First-principles data

When Cd2Be6S5Te3 in P3m1 is calculated with EV93, the calculated smallest direct gap is 0.328 eV. We ran PET-OMat-S (machine-learned potential) on V5In4 in I4/mmm and found that its bulk modulus is 110 GPa. When AuCrTe2 in Cm is calculated with r²SCAN (remark: not the ground state), the volume is 26 Å³ per atom. When TaNbHf2Se6Te2 in P3m1 is calculated with rVV10, the volume is 26 Å³ per atom. When GeH4 in I-43m is calculated with LDA (remark: doubtful: it includes the strain energy of another functional's geometry), the formation energy is 0.1 eV per atom. When Ta5W4Mo in P4/mmm (uniaxial strain ∥ [110]: +3%) is calculated with HSE06, the density of states within about 0.2 eV of the Fermi level is 0.578 states/eV per atom, the energy relative to the unstrained cell is 8.431 meV/atom and the uniaxial stress, positive in tension is 5.434 GPa. When RbCuCrTe2 in I-4m2 is calculated with MACE-MPA-0 (machine-learned potential), the bulk modulus is 22 GPa. We ran r2SCAN-L on NiCo2TiO6 in R3 and found that its largest spin moment on one atom is 1.477 μB.